[r²SCAN] Mg2FeNb2O8 (C2/c, monoclinic): shear modulus G = 63 GPa, E = 167 GPa
[r²SCAN] LaTiGe3 (P63/mmc, hexagonal): shear modulus G = 68 GPa, E = 164 GPa